When an O atom (bonded to 1 In, 1 Ga and 2 Zn at 1.86 to 2.16 Å) in low-density amorphous InGaZnO4 (5.53 g/cm³) (defect-free, melt-quenched sample 4) is calculated with LAK on r2SCAN geometries (remark: such values missed their lab check; a learned potential made the glass), the ¹⁷O quadrupolar coupling constant C_Q is 3.03 MHz.
We ran r2SCAN on an O atom (bonded to 4 In; 3.28 Å from the defect) at interstitial H (charge +1; as a hydroxyl; nearest metals In at 2.6 Å, Zn at 2.6 Å, In at 2.7 Å, In at 3.1 Å and In at 3.2 Å) in amorphous In-Zn oxide (In:Zn = 2:1) (remark: such values missed their lab check; a learned potential made the glass; includes a lasting rearrangement of the glass) and found that its ¹⁷O quadrupolar coupling constant C_Q is -3.05 MHz and its asymmetry parameter of the nuclear quadrupole interaction is 0.66.
We ran LAK on r2SCAN geometries on an O atom (neighbours Zn at 1.91 Å (which has 3 O), Zn at 1.96 Å (4 O), Zn at 1.98 Å (4 O), Zn at 2.02 Å (4 O); 2.9 Å from the defect) at an O vacancy (charge +2; the missing O was bonded to 1 In, 1 Ga and 1 Zn; nearest metals In at 2.2 Å, Zn at 2.3 Å, Ga at 2.8 Å, Zn at 3.1 Å and Zn at 3.4 Å) in amorphous 1:1:4 indium-gallium-zinc oxide (remark: such values missed their lab check; a learned potential made the glass; the sign means little, as η is near 1) and found that its ¹⁷O quadrupolar coupling constant C_Q is -1.17 MHz and its asymmetry parameter of the nuclear quadrupole interaction is 0.90.
When an O atom (bonded to 1 In, 1 Ga and 2 Zn at 1.98 to 2.07 Å) in amorphous In-Ga-Zn oxide (In:Ga:Zn = 1:3:2) (defect-free, quenched sample 7) is calculated with r2SCAN with semicore states (remark: such values missed their lab check; a learned potential made the glass; the sign means little, as η is near 1), the ¹⁷O quadrupolar coupling constant C_Q is -1.83 MHz.
We ran r2SCAN with semicore states on an O atom (bonded to 2 In and 1 Ga at 1.85 to 2.15 Å) in amorphous 2:2:1 indium-gallium-zinc oxide (defect-free, melt-quenched sample 6) (remark: such values missed their lab check; a learned potential made the glass) and found that its ¹⁷O quadrupolar coupling constant C_Q is 2.84 MHz.
When an O atom (bonded to 2 In and 1 Ga; 3.08 Å from the defect) at an O vacancy holding two H (charge +2; as one H on metal and a hydroxyl; the missing O was bonded to 1 In and 2 Ga; nearest metals In at 1.8 Å, Ga at 1.8 Å, Ga at 2.7 Å, Ga at 2.9 Å and Ga at 3.5 Å) in indium gallium oxide (amorphous, 3 In per 1 Ga) is calculated with LAK on r2SCAN geometries (remark: such values missed their lab check; a learned potential made the glass), the ¹⁷O quadrupolar coupling constant C_Q is -2.84 MHz.
When an O atom (bonded to 4 Zn; 3.17 Å from the defect) at an O vacancy (charge +2; the missing O was bonded to 1 In, 1 Ga and 2 Zn; nearest metals Zn at 2.0 Å, Zn at 2.3 Å, In at 2.6 Å, Ga at 2.6 Å and In at 3.3 Å) in amorphous 3:1:2 indium-gallium-zinc oxide is calculated with HSE06 on r2SCAN geometries (remark: such values missed their lab check; a learned potential made the glass), the ¹⁷O quadrupolar coupling constant C_Q is -1.48 MHz.
We ran r2SCAN on an O atom (of a hydroxyl; neighbours Zn at 2.01 Å (which has 4 O), Zn at 2.05 Å (5 O), In at 2.25 Å (4 O); H at 0.978 Å; 0.98 Å from the defect) at interstitial H (charge -1; as a hydroxyl; nearest metals Zn at 2.3 Å, Ga at 2.5 Å, Zn at 2.6 Å, In at 2.8 Å and Zn at 2.9 Å) in amorphous 4:2:3 indium-gallium-zinc oxide (remark: such values missed their lab check; a learned potential made the glass; it may ionize in a larger cell; metals trap two of the electrons, and in HSE06 such forms are almost never as stable as charge +1; includes a lasting rearrangement of the glass) and found that its ¹⁷O quadrupolar coupling constant C_Q is -5.10 MHz and its asymmetry parameter of the nuclear quadrupole interaction is 0.31.